First-principles data

the reaction cyclo[CCHCH(O)CHCHCH]* → CHCCHCHCHCHO* on Ru(0001) by optB88-vdW//rev-vdW-DF2 (remark: the same calculation in rev-vdW-DF2 missed its lab check) => activation barrier from the adsorbed reactant 0.84 eV
ring cleavage of surface-bound cyclo[C(C)CHCHCHCH] to give the open-chain species CHCHCHCHCC* on Mo(110) by optB88-vdW//rev-vdW-DF2 (remark: the same calculation in rev-vdW-DF2 missed its lab check) => activation barrier from the adsorbed reactant 0.41 eV
the reaction Ir(MeCp)(cod)* → Ir(cyclo[C(CH2)CHCHCHCH])(cod)* + H* on Ir(111) precovered with 1.2 (MeCp) per nm², 1.61 nm² cell, cod: 1,5-cyclooctadiene by rev-vdW-DF2 (remark: this method missed its lab check on clean surfaces' barriers) => activation barrier from the adsorbed reactant 0.85 eV
SiH* → H* + Si* on SiCl-precovered Rh(111) (7.0 SiCl/nm²), lateral cell area: 1.01 nm² by rev-vdW-DF2 (remark: this method missed its lab check on clean surfaces' barriers; the barrier may be too high, as the path starts above the reactants' lowest state; the layer rearranges into a higher form than its reference, and a lower one may exist) => activation barrier from the adsorbed reactant 0.92 eV, reverse activation barrier from the separately adsorbed products 0.89 eV
*CH3CCH2 → *CH2CCH2 + *H on the Al/Rh-terminated RhAl(110) facet by optB88-vdW//rev-vdW-DF2 (remark: the same calculation in rev-vdW-DF2 missed its lab check) => activation barrier from the adsorbed reactant 0.44 eV
reaction CHOH* → HCO* + H* on Ru/Si-terminated CsCl-type RuSi(110) by RPBE//rev-vdW-DF2 => activation barrier from the adsorbed reactant 0.62 eV
*NH2NH → *NHNH + *H on the Hf/N-terminated HfN(100) facet by optB88-vdW//rev-vdW-DF2 (remark: the same calculation in rev-vdW-DF2 missed its lab check; the program warned about an electronic state) => activation barrier from the adsorbed reactant 0.99 eV
the reaction CH3NH2* → CH2NH2* + H* on Cu(111) by r2SCAN+rVV10//rev-vdW-DF2 (remark: the same calculation in rev-vdW-DF2 missed its lab check) => activation barrier from the adsorbed reactant 1.58 eV, energy of the transition state relative to the gas-phase reactant 0.57 eV
MoO(NH3)Cl3* → MoOCl3* + NH3* on the Mo/N-terminated β-Mo2N(001) surface by r2SCAN+rVV10//rev-vdW-DF2 (remark: the same calculation in rev-vdW-DF2 missed its lab check; only an estimate, as no saddle converged) => activation barrier from the adsorbed reactant 1.09 eV
the reaction Ti(Cp)* → Ti* + (Cp)* on Si-terminated C54-TiSi2(111) by r2SCAN+rVV10//rev-vdW-DF2 (remark: the same calculation in rev-vdW-DF2 missed its lab check) => activation barrier from the adsorbed reactant 2.35 eV
ligand-loss step Al(CH3CH(CH2)CH3)Cl_ads → AlCl_ads + CH3CH(CH2)CH3_ads on the Al/Ni-terminated NiAl(110) slab by optB88-vdW//rev-vdW-DF2 (remark: the same calculation in rev-vdW-DF2 missed its lab check) => activation barrier from the adsorbed reactant 0.75 eV
SiCl3F* dissociation to SiCl3* + F* on Si-terminated PtSi(011) (cell axes ordered b < a < c) by RPBE//rev-vdW-DF2 (remark: the reactant is unbound in this method, so this means little) => activation barrier from the adsorbed reactant 1.10 eV